When bulk diffusion of silicon in bcc molybdenum is calculated with r2SCAN (remark: this method missed its lab check), the energy of the substitutional Si above the most stable state of Si there is 0.00 eV and the energy of the pair of substitutional Si and a vacancy on Mo sites above the most stable state of Si there is 2.87 eV.